DFT results

Si–O bond cleavage in SiF3-OHf(OH)3 (hafnium silicate cluster model) by OH⁻ in aqueous solution, microsolvated by 3 extra waters, 1 mol/L etchant, associative route / ωB97M-V/C-PCM//B3LYP-D4 (remark: this method missed its lab check; includes the metal's uptake of water; the metal may hold too few waters; forms with a further bridge, which can be much lower, were left out) / G_rel of the 3rd intermediate (adduct, T = 25 °C, zero at isolated reactants) -125.3 kJ/mol / ΔG(isolated reactants → Si–O cleavage TS4) at 25 °C -94.9 kJ/mol / ΔG of the product complex vs. separated reactants (25 °C) -120.4 kJ/mol
InGaZnO4 (amorphous, 6.9 surface OH per nm²), surface O atom (bonded to 2 Zn, and to Hf of the adsorbate; accepting an H bond from O; 1.7 Å below the adsorbate-free surface's top heavy atom) beside the adsorbed product of the step O-H* + O-Hf(NMe2)3* → (O)2Hf(NMe2)2* + HNMe2 (earlier: Hf(NMe2)4 binds at O-H and loses NMe2 as HNMe2), adsorbed at a surface density of 0.86 × 10¹⁴ per cm² / r²SCAN on r²SCAN+rVV10 geometries (remark: one small patch, and a learned potential made the glass; the surface is metastable, as it has a lower form; the product may have lower forms) / O Bader charge (ground state) -1.28 e / Bader charge of O with the core hole (hole charge included) -0.79 e
bixbyite O3Y2, iron substituting for yttrium (FeY), most stable configuration of each charge state / HSE06 (remark: the supercell may bias an open shell's anisotropy; not checked against measurements) / change in defect formation energy at -1.5% volumetric strain under hydrostatic deformation, charge state +1, Fermi level at the VBM -207 meV / change in defect formation energy at +1.5% volumetric strain under hydrostatic deformation, charge state +1, Fermi level at the VBM 192 meV / ΔE_f at -2% biaxial strain in the (001) plane, lowest-energy defect orientation, q = +1, E_F = E_VBM -309 meV / ΔE_f at +2% biaxial strain in the (001) plane, lowest-energy defect orientation, q = +1, E_F = E_VBM 209 meV / E_form(ε = -1%) − E_form(ε = 0), uniaxial σ ∥ [110], q = +1, E_F = E_V, lowest-energy orientation -112 meV / E_form(ε = +1%) − E_form(ε = 0), uniaxial σ ∥ [110], q = +1, E_F = E_V, lowest-energy orientation 20 meV
O absorbed interstitially just beneath the TiSi(210) surface with Si/Ti termination, axes b < c < a, the most weakly bound atom of an adsorbed layer of 10.3 O atoms/nm² (10 per cell), with the others left on the surface, most stable site 2.15 to 4.3 Å deep / BEEF-vdW on rescaled rev-vdW-DF2 geometries (remark: the same calculation in rev-vdW-DF2 missed its lab check on pure metals) / energy difference ΔE with respect to O at the surface adsorption site 2.06 eV